DFT results

* the reaction cyclo[C(C(C)(CH2))CCC(CH2)CHCH]* → cyclo[C(CH2)CCCCHCH]* + CH2CC* on Ru(10-15): RPBE//rev-vdW-DF2 activation barrier from the adsorbed reactant 1.36 eV
* the reaction CH3CHOH* → CH3CHO* + H* on Cu(111): RPBE//rev-vdW-DF2 activation barrier from the adsorbed reactant 0.36 eV
* cleavage of hydrogen from surface-bound CH3CH2CH2CH3, with CH3CH2CH2CH2 and H both staying adsorbed, on θ-CuAl2(001) terminated by aluminum: RPBE//rev-vdW-DF2 (remark: the reactant is unbound in this method, so this means little) activation barrier from the adsorbed reactant 1.65 eV
* dissociation of SiOC(CH3)(CHC(CH3)(O))* into acac* and Si* on Mo(111), acac: acetylacetonate: RPBE//rev-vdW-DF2 (remark: the barrier may be too low, as DFT didn't follow the whole path) activation barrier from the adsorbed reactant 0.27 eV
* Ta(HBr)NBr4* → TaNBr4* + HBr* on the N-terminated ε-TaN(10-11) surface: RPBE//rev-vdW-DF2 (remark: the barrier may be too low, as DFT didn't follow the whole path; the top lies below the separated reactants or products) activation barrier from the adsorbed reactant -0.11 eV
* reaction Al(iPr-amd)Cl2* → Al(iPr-amd)Cl* + Cl* on Al/Co-terminated CoAl(110), iPr-amd: N,N'-diisopropylacetamidinate: optB88-vdW//rev-vdW-DF2 (remark: the same calculation in rev-vdW-DF2 missed its lab check; the program warned about an electronic state) activation barrier from the adsorbed reactant 0.14 eV
* reaction dmap* → CH3N(CH3)CH2C(CH3)O* + H* on Al/Ni-terminated NiAl(110), dmap: 1-dimethylamino-2-propoxide: optB88-vdW//rev-vdW-DF2 (remark: the same calculation in rev-vdW-DF2 missed its lab check) activation barrier from the adsorbed reactant 1.30 eV
* the reaction Ir(acac)(CO)2* → Ir(acac)(CO)* + CO* on Si-terminated IrSi(011) (axes b < a < c), acac: acetylacetonate: rev-vdW-DF2 (remark: this method missed its lab check; the saddle has no imaginary mode on a rigid slab) activation barrier from the adsorbed reactant 0.46 eV, energy of the transition state relative to the gas-phase reactant -2.30 eV
* SiBr2(a) → SiBr(a) + Br(a) on the Si-terminated (111) face of TiSi2, Strukturbericht C54: optB88-vdW//rev-vdW-DF2 (remark: the same calculation in rev-vdW-DF2 missed its lab check) activation barrier from the adsorbed reactant 0.50 eV, energy of the transition state relative to the gas-phase reactant -1.49 eV
* the reaction Ti(NH2)Cl* → TiCl* + NH2* on N/Ti-terminated TiN(100): r2SCAN+rVV10//rev-vdW-DF2 (remark: the same calculation in rev-vdW-DF2 missed its lab check) activation barrier from the adsorbed reactant 1.97 eV
* dissociation of adsorbed CH3CH2CH2 into adsorbed CH3CH2CH and H on Mo/N-terminated β-Mo2N(001): RPBE//rev-vdW-DF2 activation barrier from the adsorbed reactant 0.82 eV
* the reaction Co(CO)2(NO)* → Co(CO)(NO)* + CO* on Co/Si-terminated CoSi(100): r2SCAN+rVV10//rev-vdW-DF2 (remark: the same calculation in rev-vdW-DF2 missed its lab check; the slab's lower magnetic state isn't used) activation barrier from the adsorbed reactant 0.08 eV
* the reaction BBB* → B2* + B* on Si-terminated PtSi(011) (axes b < a < c): r2SCAN+rVV10//rev-vdW-DF2 (remark: the same calculation in rev-vdW-DF2 missed its lab check; the surface itself rearranges) activation barrier from the adsorbed reactant 1.12 eV
* the reaction CH3CH(CH2)CH3* → CH3CH(CH)CH3* + H* on Al-terminated γ-TiAl(110): RPBE//rev-vdW-DF2 activation barrier from the adsorbed reactant 1.32 eV
* SiHI* → SiH* + I* on Si-terminated TiSi(210) (b < c < a): r2SCAN+rVV10//rev-vdW-DF2 (remark: the same calculation in rev-vdW-DF2 missed its lab check; the saddle has no imaginary mode on a rigid slab) activation barrier from the adsorbed reactant 0.27 eV
* SiH2Cl_ad → SiH2_ad + Cl_ad on δ-Ni2Si (100) (Ni-terminated, axes b < a < c): optB88-vdW//rev-vdW-DF2 (remark: the same calculation in rev-vdW-DF2 missed its lab check) activation barrier from the adsorbed reactant 0.41 eV
* carbon-depositing step CCO* → CO* + C* on the (211) face of iridium: RPBE//rev-vdW-DF2 activation barrier from the adsorbed reactant 0.14 eV
* elementary step AlH(CH3)2I* + * → Al(CH3)2I* + H* on Al3Ti(110) with Al termination: RPBE//rev-vdW-DF2 (remark: a bond is so stretched that an adsorbate may be little more than its pieces) activation barrier from the adsorbed reactant 0.13 eV
* CH2CHC(O)CHCCHC* → CHCHC(O)CHCCHC* + H* on Ni(111): optB88-vdW//rev-vdW-DF2 (remark: the same calculation in rev-vdW-DF2 missed its lab check) activation barrier from the adsorbed reactant 0.98 eV
* elementary step *TaF → *Ta + *F on the Al-terminated (110) surface of Al3Ta: RPBE//rev-vdW-DF2 activation barrier from the adsorbed reactant 1.13 eV
* CH3CH2CH3(ads) → CH3CHCH3(ads) + H(ads) on tetragonal MoSi2(110) (Mo/Si termination): RPBE//rev-vdW-DF2 (remark: the reactant is unbound in this method, so this means little) activation barrier from the adsorbed reactant 1.28 eV
* SiF2CH3(a) → CH3(a) + SiF2(a) at the Si-terminated WSi2(112) surface, tetragonal polymorph: r2SCAN+rVV10//rev-vdW-DF2 (remark: the same calculation in rev-vdW-DF2 missed its lab check; only an estimate, as no saddle converged) activation barrier from the adsorbed reactant 0.88 eV
* the reaction Si2H6* → SiH3SiH2* + H* on Si-terminated CoSi2(111) precovered with 5.4 SiCl per nm², 1.12 nm² cell: r2SCAN+rVV10//rev-vdW-DF2 (remark: the same calculation in rev-vdW-DF2 missed its lab check on clean surfaces' barriers) activation barrier from the adsorbed reactant 0.60 eV, reverse activation barrier from the separately adsorbed products 1.60 eV, energy of the transition state relative to the gas-phase reactant 0.14 eV
* AlH2Cl* dissociation to AlH2* + Cl* on the RhAl(110) surface exposing both Al and Rh: RPBE//rev-vdW-DF2 activation barrier from the adsorbed reactant 0.85 eV, energy of the transition state relative to the gas-phase reactant -1.73 eV